G0W0+BSE run on trigonal TiZr2SrBa2O9 (P-3m1) finished: ground-state direct-exciton binding energy = 0.775 eV, lowest bright exciton energy = 4.003 eV, refractive index n at 589 nm with electron-hole interaction = 2.224
DFT (PBEsol) run on monoclinic Ga3Al5Co6 (Pm), Pm-ordered, unlike-pair fraction 58% finished: mean atomic volume = 12.6 Å³ per atom